{"compound": "Sr4PbTe3Se2", "space_group": "Cm", "method": "DFT-HSE06", "remark": "doubtful: it includes the strain energy of another functional's geometry", "energy of mixing from Sr4PbSe5 and Sr4PbTe5 in the I4/m structure [meV/atom]": 17.14}